We ran r2SCAN+rVV10 on the removal of one surface atom as AlF3(g) on initially bare Al(111), after adsorbing 3.6 F per nm² (0.83 nm² cell) (remark: not checked against measurements; a rebuilt layer, which a real surface needn't reach; an upper bound) and found that its lowest-energy removal cost among the sites examined, any ligands taken off the surface is 1.59 eV.
When the removal of one surface atom as AlF3(g) on rearranged form of amorphous Al2O3 with F, after adsorbing 3.6 HF per nm² (1.11 nm² cell) is calculated with rev-vdW-DF2//r2SCAN+rVV10 (remark: not checked against measurements; a rebuilt layer, which a real surface needn't reach; an upper bound; one patch of a glass that a learned potential made), the lowest-energy removal cost among the sites examined, any ligands taken off the surface is 3.19 eV.
We ran r2SCAN+rVV10 on the removal of one surface atom as SiBr4(g) on initially bare Si0.5Ge0.5(100), with buckled dimers (p(2×2)), after adsorbing 13.1 Br per nm² (surface unit cell of 1.23 nm²) (remark: not checked against measurements; a rebuilt layer, which a real surface needn't reach; an upper bound; one random arrangement of the alloy) and found that its lowest-energy removal cost among the sites examined, any ligands taken off the surface is 0.95 eV.
When the removal of one surface atom as IrBr3(g) on initially clean Ir(111) after adsorption of 15.7 Br atoms per nm² (surface unit cell of 0.76 nm²) is calculated with rev-vdW-DF2//r2SCAN+rVV10 (remark: not checked against measurements; a rebuilt layer, which a real surface needn't reach; an upper bound), the lowest-energy removal cost among the sites examined, any ligands taken off the surface is 3.51 eV.
We ran r2SCAN+rVV10 on the removal of one surface atom as Pt(g) on initially bare Pt(111), after adsorbing 5.0 Br per nm² (0.80 nm² cell) (remark: not checked against measurements; an upper bound) and found that its lowest-energy removal cost among the sites examined, any ligands taken off the surface is 6.48 eV.
When the removal of one surface atom as TiF2(g) on TiN(111), with a full layer of O in the places of the next N, after adsorbing 6.5 F per nm² (0.93 nm² cell) is calculated with r2SCAN+rVV10 (remark: not checked against measurements; a rebuilt layer, which a real surface needn't reach; an upper bound), the lowest-energy removal cost among the sites examined, any ligands taken off the surface is 5.65 eV.
When the removal of one surface atom as HfF4(g) on hydroxylated monoclinic HfO2(-111) with 2.3 × 10¹⁴ terminal and 2.3 × 10¹⁴ bridging OH cm⁻², after adsorbing 6.1 × 10¹⁴ HF cm⁻² (surface unit cell of 1.31 nm²) is calculated with RPBE//r2SCAN+rVV10 (remark: not checked against measurements; a rebuilt layer, which a real surface needn't reach; an upper bound), the lowest-energy removal cost among the sites examined, any ligands taken off the surface is 3.46 eV.
We ran RPBE//r2SCAN+rVV10 on the removal of one surface atom as CF4(g) on F-covered diamond(100) at 23.7 F atoms/nm², starting from the clean (2×1) symmetric-dimer surface (surface unit cell of 1.01 nm²) (remark: not checked against measurements; a rebuilt layer, which a real surface needn't reach; an upper bound; r2SCAN+rVV10's magnetism here may be an artefact) and found that its lowest-energy removal cost among the sites examined, any ligands taken off the surface is 1.04 eV.
When the removal of one surface atom as H2O(g) on rearranged form of amorphous Ta2O5 with OH, after adsorbing 6.3 HF per nm² (1.27 nm² cell) is calculated with r2SCAN+rVV10 (remark: not checked against measurements; a rebuilt layer, which a real surface needn't reach; an upper bound; one patch of a glass that a learned potential made), the lowest-energy removal cost among the sites examined, any ligands taken off the surface is 0.94 eV.
We ran HSE06//r2SCAN+rVV10 on the removal of one surface atom as NH3(g) on initially bare AlN(10-10), after adsorbing 3.2 HCl per nm² (0.93 nm² cell) (remark: not checked against measurements; an upper bound) and found that its lowest-energy removal cost among the sites examined, any ligands taken off the surface is 5.77 eV.
When the removal of one surface atom as MgF2(g) on MgO(100) (initially clean) + 2.8 HF(ads) per nm² (surface unit cell of 1.41 nm²) is calculated with r2SCAN+rVV10 (remark: not checked against measurements; a rebuilt layer, which a real surface needn't reach; an upper bound), the lowest-energy removal cost among the sites examined, any ligands taken off the surface is 4.41 eV.
When the removal of one surface atom as Ni(g) on clean NiAl(110) surface after uptake of 4.3 O atoms/nm² (surface unit cell of 0.92 nm²) is calculated with rev-vdW-DF2//r2SCAN+rVV10 (remark: not checked against measurements; an upper bound), the lowest-energy removal cost among the sites examined, any ligands taken off the surface is 5.60 eV.